Formula; Space group; Case; Theory; Remark; Result
C; R-3m; -3% biaxial strain in the (0001) plane; r2SCAN+rVV10; -; "E(ε) − E(0) 68.94 meV atom⁻¹; half-trace of the in-plane stress tensor (compression negative) -43.86 GPa"
ZnTe; F-43m; +1.6% biaxial strain in the (001) plane; Stillinger-Weber (force field); -; "E(ε) − E(0) 3.176 meV atom⁻¹; half-trace of the in-plane stress tensor (compression negative) 1.136 GPa"
CaZn2Sb2; P-3m1; -1% biaxial strain in the (0001) plane; SevenNet-l3i5 (machine-learned potential); -; "E(ε) − E(0) 1.174 meV atom⁻¹; half-trace of the in-plane stress tensor (compression negative) -0.718 GPa"
rocksalt BaTe; -; +0.75% uniaxial strain along [110]; MACE-MPA-0 (machine-learned potential); -; "E(ε) − E(0) 0.309 meV atom⁻¹; uniaxial stress σ (positive in tension) 0.298 GPa"
Au2S; Pn-3m; +2% biaxial strain in the (001) plane, other dimensions held; MACE-MPA-0 (machine-learned potential); -; "E(ε) − E(0) 7.532 meV atom⁻¹; half-trace of the in-plane stress tensor (compression negative) 2.289 GPa"
zincblende CdTe; F-43m; +1% biaxial strain in the (001) plane; PET-OMAD-S (machine-learned potential); -; "E(ε) − E(0) 0.781 meV atom⁻¹; half-trace of the in-plane stress tensor (compression negative) 0.377 GPa"
Al2Os; I4/mmm; -0.5% biaxial strain in the (110) plane; SevenNet-l3i5 (machine-learned potential); -; "E(ε) − E(0) 0.671 meV atom⁻¹; half-trace of the in-plane stress tensor (compression negative) -1.554 GPa"
AlBAs2; P-4m2; +1% uniaxial strain along [100]; optB88-vdW; -; "E(ε) − E(0) 0.892 meV atom⁻¹; uniaxial stress σ (positive in tension) 1.513 GPa"
AlBP2; P3m1; +3% uniaxial strain along [1-100], other dimensions held; PBE; -; "E(ε) − E(0) 8.173 meV atom⁻¹; uniaxial stress σ (positive in tension) 5.295 GPa"
CdAs2; I4122; -0.8% biaxial strain in the (001) plane; PBE+D3; -; "E(ε) − E(0) 0.529 meV atom⁻¹; half-trace of the in-plane stress tensor (compression negative) -0.422 GPa"
alpha-Ti; -; -1.6% biaxial strain in the (0001) plane; SevenNet-l3i5 (machine-learned potential); -; "E(ε) − E(0) 2.292 meV atom⁻¹; half-trace of the in-plane stress tensor (compression negative) -1.299 GPa"
InScN2; P4/mmm; +1.8% shear strain between [001] and [110]; r²SCAN; -; "E(ε) − E(0) 1.764 meV atom⁻¹; shear stress σs 2.537 GPa"
α-GeTe; R3m; -1% uniaxial strain along [1-100]; r²SCAN; -; "E(ε) − E(0) 0.601 meV atom⁻¹; uniaxial stress σ (positive in tension) -0.685 GPa"
AuCu3-type Pd3La; -; -2.4% biaxial strain in the (001) plane; PET-OMAD-S (machine-learned potential); -; "E(ε) − E(0) 23.63 meV atom⁻¹; half-trace of the in-plane stress tensor (compression negative) -8.014 GPa"
layered RhLiO2; R-3m; -2% biaxial strain in the (0001) plane; PET-OMAD-S (machine-learned potential); -; "E(ε) − E(0) 6.832 meV atom⁻¹; half-trace of the in-plane stress tensor (compression negative) -5.928 GPa"
periclase (MgO); -; -1.2% biaxial strain in the (001) plane; PBEsol; -; "E(ε) − E(0) 2.900 meV atom⁻¹; half-trace of the in-plane stress tensor (compression negative) -4.224 GPa"
wurtzite AlN; P63mc; -3% uniaxial strain along [1-100]; PET-MAD-S 1.6 (machine-learned potential); -; "E(ε) − E(0) 9.603 meV atom⁻¹; uniaxial stress σ (positive in tension) -9.889 GPa"
Cu2BaS2; I4/mmm; -3% biaxial strain in the (001) plane; PET-MAD-S 1.6 (machine-learned potential); -; "E(ε) − E(0) 15.54 meV atom⁻¹; half-trace of the in-plane stress tensor (compression negative) -4.713 GPa"
BeSO4; I-4; +2% biaxial strain in the (001) plane, other dimensions held; LDA; -; "E(ε) − E(0) 0.706 meV atom⁻¹; half-trace of the in-plane stress tensor (compression negative) 1.109 GPa"
fluorite-type SrF2; -; +1.5% biaxial strain in the (110) plane, other dimensions held; PBEsol; -; "E(ε) − E(0) 2.762 meV atom⁻¹; half-trace of the in-plane stress tensor (compression negative) 2.354 GPa"
Mg2BaSb2; P-3m1; -1.6% biaxial strain in the (0001) plane; PBEsol; -; "E(ε) − E(0) 4.411 meV atom⁻¹; half-trace of the in-plane stress tensor (compression negative) -1.413 GPa"
rock-salt ZrN; Fm-3m; +1.5% shear strain between [110] and [001]; PET-MAD-S 1.6 (machine-learned potential); -; "E(ε) − E(0) 0.827 meV atom⁻¹; shear stress σs 1.465 GPa"
rocksalt NbC; -; +1.6% biaxial strain in the (111) plane, other dimensions held; MEAM (force field); -; "E(ε) − E(0) 14.50 meV atom⁻¹; half-trace of the in-plane stress tensor (compression negative) 11.83 GPa"
KTaO3; Pm-3m; -1% biaxial strain in the (001) plane; PET-OMAD-S+D3(BJ) (machine-learned potential); -; "E(ε) − E(0) 4.033 meV atom⁻¹; half-trace of the in-plane stress tensor (compression negative) -5.317 GPa"
cubic ZnS; -; -1% uniaxial strain along [111]; PBEsol; -; "E(ε) − E(0) 0.811 meV atom⁻¹; uniaxial stress σ (positive in tension) -1.219 GPa"
layered NbLiO2; -; +1.5% biaxial strain in the (0001) plane; LDA; -; "E(ε) − E(0) 7.042 meV atom⁻¹; half-trace of the in-plane stress tensor (compression negative) 8.281 GPa"
BN; P-6m2; +3% biaxial strain in the (0001) plane, other dimensions held; GFN1-xTB (tight binding); -; "E(ε) − E(0) 51.23 meV atom⁻¹; half-trace of the in-plane stress tensor (compression negative) 27.44 GPa"
rocksalt InTe; -; -3% biaxial strain in the (111) plane; PBE+D3; doubtful; E(ε) − E(0) 11.17 meV atom⁻¹
fcc Cu; -; -1.6% biaxial strain in the (001) plane; EAM (force field); -; "E(ε) − E(0) 2.405 meV atom⁻¹; half-trace of the in-plane stress tensor (compression negative) -2.131 GPa"
wurtzite SiC; -; -2.4% uniaxial strain along [0001]; PBEsol; -; "E(ε) − E(0) 10.25 meV atom⁻¹; uniaxial stress σ (positive in tension) -13.22 GPa"
CaC2; I4/mmm; +0.8% biaxial strain in the (100) plane; optB88-vdW; -; "E(ε) − E(0) 1.065 meV atom⁻¹; half-trace of the in-plane stress tensor (compression negative) 1.385 GPa"
CuAu-ordered Ga2PAs; -; -2% biaxial strain in the (001) plane; LDA; -; "E(ε) − E(0) 7.322 meV atom⁻¹; half-trace of the in-plane stress tensor (compression negative) -2.853 GPa"